Computed values

crystal; symmetry; system; method; result
Co3Sn2AgIn2; R3m; -; BEEF-vdW; net moment 0.15 μB per atom
K2ZrTiO6; Cm; -; DFT (PBEsol); volume 13.2 Å³ per atom
MgPd3; P63/mmc; -; DFT (PBEsol); bulk modulus 149 GPa
Ga4In3Sb3As4; R3m; biaxial ε∥ = -2%, (10-10) plane; r2SCAN meta-GGA; strain normal to the (10-10) plane 1.489 %
Sc4C3; I-43d; biaxial ε∥ = -1.6%, (110) plane; DFT (PBEsol); "energy relative to the unstrained cell 5.473 meV/atom; mean in-plane stress, positive in tension -4.254 GPa"
1T-PtSe2; -; +1% uniaxial strain parallel to [11-20]; r2SCAN+D3(BJ); mean transverse strain -0.609 %
Sn2HfS2Se4; Cm; -; r2SCAN+D3(BJ); hole mass (harmonic mean over directions) 0.542 m_e
Ni3Mo; Pmmm; -; GAM; energy of formation 0.06 eV per atom